First-principles data

When the homogeneous gas reaction in which Al(C2H5)2(CH3) and Zn(C2H5)2 swap ligands to yield Al(C2H5)3 and Zn(C2H5)(CH3) is calculated with ωB97X-D3(BJ), the length of the first reactant's aluminum–carbon bond undergoing reaction is 1.96 Å, the Mayer's bond order for the reacting aluminum-carbon bond in the first-listed reactant is 1.08, the Hirshfeld charge q_Al in reactant 1 is 0.58 e, the r(Zn-C) for the reacting bond of reactant 2 is 1.96 Å, the Mayer bond order of the reacting Zn-C bond in the second reactant is 0.97 and the charge on the zinc centre in the second reactant by Hirshfeld partitioning is 0.48 e.
We ran DFT-r2SCAN on an In atom (bonded to 6 O at 2.13 to 2.43 Å) in amorphous oxide of In and Zn in the atomic ratio 5:1 (quenched, defect-free, sample ID 3) (remark: such values missed their lab check, which had only other elements; a learned potential made the glass) and found that its C_Q (e²qQ/h) of ¹¹⁵In is 174 MHz and its EFG tensor asymmetry is 0.81.
We ran r2SCAN+rVV10 on a ferroelectric Pca2_1 Hf0.5Zr0.5O2(001) film sandwiched between Ti-terminated TiN(111) electrodes under short-circuit conditions (8 cation planes thick, ordered alloy, rock-salt TiN strained to fit the film, abrupt single-domain model, polarization counted from cubic fluorite, with W in place of all the outermost cations and 1 O added for each outermost cation at its top interface) (remark: not checked against measurements) and found that its energy per unit area for upward polarization relative to downward is -1.58 J/m² and its top-electrode voltage that equalises the energies of the two polarisation states (to first order) is 1.58 V.
We ran DFT-HSE06 on the S_O-Zr_Si complex in α-quartz SiO2 (P3_221) (net spin moment: 0 μB for charge +2, 1 μB for charge +1, metastable defect configuration for charge +2) (remark: it has rearranged away from the named sites; a lower electronic state was found; one vibration describes it poorly; such values missed their lab check) and found that its Huang–Rhys factor for lattice relaxation after the charge-state change +1 → +2, evaluated in charge state +2 is 49, its 1D effective phonon energy ħΩ, charge +2, +2/+1 CCD is 40 meV, its Huang–Rhys factor for lattice relaxation after the charge-state change +2 → +1, evaluated in charge state +1 is 160, its 1D effective phonon energy ħΩ, charge +1, +2/+1 CCD is 20 meV and its 0 K emission peak width (FWHM) for capture of a CBM electron by the +2 charge state is 0.77 eV.